| Crystal | Space group | Method | Shear modulus [GPa] | Young's modulus [GPa] |
|---|---|---|---|---|
| hexagonal intermetallic SrIn$_2$Bi$_2$ | P6$_3$/mmc | r2SCAN+rVV10 | 20 | 51 |